the study of a defect (r²SCAN+rVV10, against HSE06's band edges) run on Ag1 Cu3 In4 Te8 (P1, no. 1), chlorine interstitial (Clᵢ) finished: defect's formation energy in mid-gap, under the growth that favours it = 1.80 eV, interstitial's formation energy in mid-gap, from its element = 0.24 eV
the study of a defect (r²SCAN, against HSE06's band edges) run on O6 Pt1 Sr2 Ti1 (I4/m, no. 87), hydrogen interstitial (Hᵢ) finished: defect's formation energy in mid-gap, under the growth that favours it = 1.31 eV
the study of a defect (r²SCAN, against HSE06's band edges) run on Zn2Si2AsP3 (C2), interstitial H finished: defect's formation energy in mid-gap, under the growth that favours it = 1.74 eV
the study of a defect (r²SCAN, against HSE06's band edges) run on Ge1 Mg2 N4 Si1 (Pmn2₁, no. 31), silver interstitial (Agᵢ) finished: defect's formation energy in mid-gap, under the growth that favours it = 5.76 eV, mid-gap cost of interstitial Ag from its element = 5.76 eV
the study of a defect (r²SCAN+rVV10, against HSE06's band edges) run on Mg1 Nd2 Se4 (Fd3̄m, no. 227), hydrogen interstitial (Hᵢ) finished: defect's formation energy in mid-gap, under the growth that favours it = 1.13 eV
the study of a defect (r²SCAN, against HSE06's band edges) run on wurtz-stannite Cu₂HgSiS₄, copper-site silver (AgCu) finished: defect's formation energy in mid-gap, under the growth that favours it = 0.18 eV
the study of a defect (r²SCAN+rVV10, against HSE06's band edges) run on Ga7Te10 (R32), Co on Ga's site finished: defect's formation energy in mid-gap, under the growth that favours it = 0.54 eV
the study of a defect (r²SCAN, against HSE06's band edges) run on Al2 O7 Si2 (C2/c, no. 15), iron interstitial (Feᵢ) finished: defect's formation energy in mid-gap, under the growth that favours it = 3.31 eV, interstitial's formation energy in mid-gap, from its element = 3.31 eV